First-principles data

[TASK on r²SCAN geometries] BN (P63mc), inversion domain boundary of Holt's type on (10-10), repeated every 31 Å (remark: not checked against measurements): calculated band gap without the fault = 6.301 eV
[harmonic transition-state theory on r²SCAN+rVV10//rev-vdW-DF2] reaction TaH(Cp)* → Ta(Cp)* + H* on Si-terminated TaSi2(10-12) (remark: the same calculation in rev-vdW-DF2 missed its lab check on barriers): log10 of the forward rate constant in s⁻¹ (200 °C) = 7.2, log10 of the forward rate constant in s⁻¹ (300 °C) = 8.3, log10 of the forward rate constant in s⁻¹ (400 °C) = 9.1, log10 of the backward rate constant in s⁻¹ (300 °C, per site at unit coverages) = 8.1
[r²SCAN+rVV10] Y-doped wurtzite Al0.67Sc0.33N with Y on 16.7% of cation sites, unstressed, disorder represented by a single Al24Sc16Y8N48 quasirandom cell: effective coordination number of N = 3.6, mean bond length of N = 1.994 Å
[r²SCAN+rVV10] unpassivated Ru(0001) surface, reaction SiCl4 → SiCl3* + Cl* (dissociative adsorption), 1.01 nm² surface cell (remark: other bonds change too): zero-point correction to the reaction energy (from the separated reactants to the product) = 0.00 eV
[r²SCAN+rVV10] polar Pca2₁ HfO2 containing Co on 6.25% of cation sites together with compensating O-site vacancies on 3.12% of O sites, zero external stress, single Hf30Co2O62 SQS cell, concerted ferroelectric switching by O migration across the cation layers via Pbcm: mean travel of the anions relative to the cations = 0.700 Å, effective charge of an anion over its travel = -2.00 e
[HSE06 ΔSCF on r²SCAN+rVV10 geometries] clean m-ZrO2(-111), surface Zr atom (bonded to 6 O, and to O of the adsorbate; 0.8 Å below the adsorbate-free surface's top heavy atom; one of 2 alike) beside intact adsorbed HCOOH, adsorbate coverage of 0.75 per nm² (remark: its lab check passed, but had no case like this; at best metastable, as a reacted form is lower; less sure for a transition metal in a compound): core-level Zr 3d5/2 binding-energy shift (relative to the substrate's own line) = -0.08 eV
[PBEsol] lutetium-doped Hf0.5Zr0.5O2, antipolar orthorhombic phase (Pbca), 12.5% of cation sites doped, 3.12% of oxygen sites vacant as compensation, unstressed, disorder represented by a single Hf14Zr14Lu4O62 quasirandom cell (remark: not checked against measurements): energy relative to the polar Pca21 phase = -2.0 meV per formula unit
[r²SCAN with HSE06 band edges] FeSi-type RuSi, substitutional P impurity at the Si site (PSi), under the most favourable growth conditions for the dopant, Δμ_P = -0.76 eV and Δμ_Si = -0.77 eV relative to the elemental phases (remark: an unsure finite-size correction; not checked against measurements): formation energy with Fermi level at valence band top (charge +1) = 0.06 eV, formation energy with Fermi level in mid gap = 0.43 eV
[HSE06] Tb-doped monoclinic Hf0.5Zr0.5O2 (P21/c) with Tb on 12.5% of cation sites and charge-compensating vacancies on 3.12% of O sites, unstressed, disorder represented by a single Hf14Zr14Tb4O62 quasirandom cell: mean static permittivity (at fixed strain) = 18.1, lowest principal static permittivity (at fixed strain) = 15.8, middle principal static permittivity (at fixed strain) = 18.4, highest principal static permittivity (at fixed strain) = 20.0
[harmonic transition-state theory on r²SCAN+rVV10//rev-vdW-DF2] Ta(HBr)(NH2)Br4* → Ta(NH2)Br4* + HBr* on TaN(10-11) (ε phase, N-term.) (remark: the same calculation in rev-vdW-DF2 missed its lab check on barriers; only an estimate, as no saddle converged; a reactant or product has no intact minimum; further bonds break past the saddle): log10 of the forward rate constant in s⁻¹ (200 °C) = 12.4, log10 of the forward rate constant in s⁻¹ (300 °C) = 12.4, log10 of the forward rate constant in s⁻¹ (400 °C) = 12.4
[transition-state theory on RPBE//r²SCAN+rVV10] (101)-oriented α-cristobalite SiO2 with 4.9 single surface silanol groups per square nanometer, etch step (*O)SiF3 + H2S(g) → *OH + SiF3(SH)(g) (H2S breaking the last Si-O back bond; once the site has reacted with 2 HF), 1.63 nm² surface cell (remark: r2SCAN+rVV10 missed its lab check on barriers): log10 of the rate of crossing the barrier in s⁻¹ (from the gas at 1 Torr, per free site, 25 °C) = -30.7, log10 of the rate of crossing the barrier in s⁻¹ (from the gas at 1 Torr, per free site, 250 °C) = -17.0, log10 of the rate of crossing the barrier in s⁻¹ (from the gas at 1 Torr, per free site, 600 °C) = -9.5, log10 of the rate constant of crossing the barrier in s⁻¹ (from the adsorbed state, 25 °C) = -22.6
[scalar-relativistic Hartree-Fock] single gas-phase pair of neutral H and Mg atoms, lowest state found, referenced to the free atoms (remark: not checked against measurements): interaction energy (0.05 Å apart) = 2541.9 eV, interaction energy (0.07 Å apart) = 1641.9 eV, interaction energy (0.1 Å apart) = 998.3 eV, interaction energy (0.125 Å apart) = 711.4 eV, interaction energy (0.15 Å apart) = 527.5 eV, interaction energy (0.2 Å apart) = 313.1 eV
[transition-state theory with Eckart tunneling on PBE0-D3(BJ)//ωB97X-D3(BJ)] reaction Ta(CH3)3Cl2(g) + SiH4(g) → Ta(SiH3)(CH3)3Cl(g) + HCl(g) (remark: not checked against measurements): log10 of the rate constant in cm³ molecule⁻¹ s⁻¹ (100 °C, high-pressure limit) = -37.4, log10 of the rate constant in cm³ molecule⁻¹ s⁻¹ (200 °C, high-pressure limit) = -32.1, log10 of the rate constant in cm³ molecule⁻¹ s⁻¹ (300 °C, high-pressure limit) = -28.6, log10 of the rate constant in cm³ molecule⁻¹ s⁻¹ (400 °C, high-pressure limit) = -26.1
[HSE06 on r²SCAN geometries] In-Zn-O in the amorphous phase (In:Zn at. ratio 1:3), O atom (bonded to 4 Zn; 2.67 Å from the defect) at an O vacancy holding one H (charge +1; as H on metal; the missing O was bonded to 2 In and 2 Zn; nearest metals Zn at 1.8 Å, In at 2.2 Å, In at 2.4 Å, Zn at 2.6 Å and Zn at 3.0 Å) (remark: such values missed their lab check; a learned potential made the glass): quadrupole coupling C_Q of ¹⁷O = -2.76 MHz
[PBEsol] AlN (#186), ordered alloy with Sb on 1 of 8 N sites, wurtzite, charge-neutral Al8N7Sb supercell, space group P3m1: mean lattice constant a (of the host's cell) = 3.266 Å, mean lattice constant c (of the host's cell) = 5.242 Å
[r²SCAN + SOC + Boltzmann transport with a constant mean free path] orthorhombic NbNiAs (#62), after r2SCAN structural relaxation, unit cell with b < a < c (remark: the same calculation in r2SCAN missed its lab check): apparent carrier density from the size of the mean Hall coefficient at 295 K = 0.368 ×10²² cm⁻³, Hall mobility at 295 K per nm of mean free path = 3.41 cm²/(V s)